First-principles data

Q: What does PBEsol give for ZrTi2N3 (P-3m1) (+3% biaxial strain in the (0001) plane)?
A: The lattice strain perpendicular to the (0001) planes is -2.267 %.